HfO4Zr [Pc], N dopant on an O site, at an O site coordinated by 2 Hf and 2 Zr (mean distance 2.19 Å), magnetic moment 1 μB in charge state +4 and 0 μB in charge state +3
functional: DFT-HSE06
remark: it has rearranged away from the named sites; one charge is never the lowest (negative U)
transition level above valence band (+4/+3): 1.13 eV
transition level below conduction band (+4/+3): 4.49 eV

bare CoSi2(111), ending in a Si-Co-Si trilayer, ordered monolayer of the thiol C4H10S (R-SH → RS* + ½ H2, R = butyl), grafting density 5.47 molecules/nm², 2 per simulation cell
functional: rev-vdW-DF2
remark: this kind of calculation missed its lab check
monolayer thickness (from the uncoated surface's top atom to the molecules', not counting H): 6.7 Å

interstitial Ti atom in OSG (SiCOH) with two methyl groups per three Si atoms, q = +1, ensemble mean over amorphous models, lowest-energy site in each
functional: DFT-r2SCAN
remark: the glass is a bond-switching model
Bader charge of Ti: 1.80 e
net spin moment: 1 μB

amorphous In-Ga oxide (In:Ga = 2:1), In atom (bonded to 5 O; to 6 O without the defect; 3.98 Å from the defect) at an O vacancy (charge 0; the missing O was bonded to 2 In and 1 Ga; nearest metals Ga at 1.5 Å, In at 1.9 Å, In at 2.4 Å, In at 3.2 Å and Ga at 3.3 Å)
functional: DFT-r2SCAN
remark: such values missed their lab check, which had only other elements; a learned potential made the glass
quadrupole coupling C_Q of ¹¹⁵In: 258 MHz
field-gradient asymmetry η: 0.30

bare RuAl(110), ordered monolayer of the carboxylic acid C11H5F17O2 (R-COOH → RCOO* + ½ H2, R = 1H,1H,2H,2H-perfluorodecyl), 2.28 molecules per nm², 2 per cell
functional: r2SCAN+rVV10 on rev-vdW-DF2 geometries
remark: not checked against measurements; r2SCAN+rVV10's magnetism here may be an artefact
reaction energy per molecule (from the uncoated surface and the gas, negative if favourable): -2.08 eV
work function of the uncoated surface: 4.82 eV

Al–I bond cleavage in surface-bound Al(CH3CH(CH2)CH3)2I, giving adsorbed Al(CH3CH(CH2)CH3)2 and adsorbed I, on Al/Cu-terminated η2-CuAl(001) (lattice axes b < c < a)
functional: RPBE//rev-vdW-DF2
activation barrier from the adsorbed reactant: 0.26 eV
energy of the transition state relative to the gas-phase reactant: -0.13 eV

zircon-type HfO4Si, P dopant on a Si site neighboring an Al dopant on a Si site, charge-state-specific ground-state geometry
functional: DD-r2SCAN
remark: not checked against measurements
transition level above valence band (+1/0): 1.20 eV
pressure coefficient of the transition level's height above the valence band (+1/0): -5 meV/GPa
pressure coefficient of the transition level's depth below the conduction band (+1/0): 29 meV/GPa

amorphous oxide with a metal composition of In:Ga:Zn = 4:1:1, O atom (neighbours In at 2.04 Å (which has 5 O), In at 2.13 Å (5 O), In at 2.30 Å (6 O); 3.77 Å from the defect) at an O vacancy holding one H (charge 0; as H on metal; the missing O was bonded to 3 In; nearest metals Ga at 2.0 Å, In at 2.3 Å, In at 2.3 Å, In at 2.6 Å and In at 3.7 Å)
functional: LAK on r2SCAN geometries
remark: not checked against measurements; a learned potential made the glass; the structure isn't a minimum in HSE06; it may ionize in a larger cell; this form is never the stable one in HSE06
isotropic ¹⁷O hyperfine coupling: -55.5 MHz
principal ¹⁷O hyperfine value (smallest in size): -41.3 MHz
principal ¹⁷O hyperfine value (middle in size): -42.0 MHz
principal ¹⁷O hyperfine value (largest in size): -83.3 MHz

orthorhombic Al6Re [Cmcm], vacancy on the Al sublattice neighboring the C interstitial, Al vacancy at the 8f site
functional: DFT-r2SCAN
remark: not checked against measurements
formation energy relative to that of C's most stable site (extreme Al-rich limit, where a native defect costs no energy): 2.17 eV
formation energy relative to that of C's most stable site (extreme Re-rich limit, where a native defect costs no energy): 0.76 eV
formation energy relative to that of C's most stable site (chemical potentials midway between their two extremes): 0.98 eV

β-Ga2O3 [C2/m], Li interstitial neighboring an In dopant on a Ga site, net charge +1, at the Ga lattice position having 6 O atoms 1.94 to 2.07 Å away
functional: DFT-r2SCAN
Bader charge of Ga (one atom 3.8 Å from the defect's centre): 1.89 e
Bader charge of O (one atom 4.0 Å from the defect's centre): -1.30 e
Bader charge of O (one atom 4.5 Å from the defect's centre): -1.31 e

gaseous CuF(hfac)⁻, singlet, anion of: fluoro(hexafluoroacetylacetonato)copper
functional: ωB97X-D3(BJ)
Cu-F distance (center to ligand): 1.821 Å
shortest Cu-O distance (center to ligand): 1.917 Å
longest Cu-O distance (center to ligand): 2.525 Å
smallest F-Cu-O angle: 111 degrees
largest F-Cu-O angle: 166 degrees
O-Cu-O angle: 82 degrees

α-quartz GeO2 [P3_121], Y dopant on a Ge site neighboring a F dopant on an O site, charge -1, spin 1/2, about C1 symmetry, nucleus: Y with 3 O at 2.06 to 2.09 Å and 1 F at 2.16 Å, part of the defect, 3.11 Å from the atom with the most spin
functional: PBEsol on HSE06 geometries
remark: this charge is never the stable one
net spin on the atom (in its Voronoi cell): 0.040 electrons